Si (silicon), pair made of a Ga substitutional and a Mn interstitial (Ga_Si–Mn_i), +1 charge state, S = 5/2, near-C3v symmetry / HSE / net unpaired spin on all gallium atoms combined 0.05 electrons / net unpaired spin on all manganese atoms combined 4.21 electrons / net unpaired spin on all silicon atoms combined 0.73 electrons
CHOH adsorbed on the (10-15) face of ruthenium already covered with 1.8 cyclopentadienyl ligands per square nanometer, periodic surface cell of 1.69 square nanometres / rev-vdW-DF2 / shortest adsorbate-to-substrate C–Ru bond distance 2.05 Å / C–H bond length in the adsorbate 1.11 Å / C–O bond length in the adsorbate 1.39 Å / O–H bond length in the adsorbate 0.99 Å
diffusion of the pair of substitutional P and a vacancy on Si sites along the (011) twin boundary in C54 TiSi2, cell setting with a < b < c / r²SCAN (remark: not checked against measurements) / segregation energy referenced to the identical defect in bulk TiSi2 (negative values favor segregation) -0.44 eV
polar orthorhombic (Pca21) ZrO2 with Mg on 3.12% of the cation sites and Nb on 6.25% of the cation sites, stress-free, one quasi-random Zr29Nb2MgO64 cell, uniform polarization reversal with oxygen crossing the cation planes, through Pbcm / r²SCAN+rVV10 / volume per cation site at the transition state 32.83 Å3 / computed E_gap (at the transition state) 3.66 eV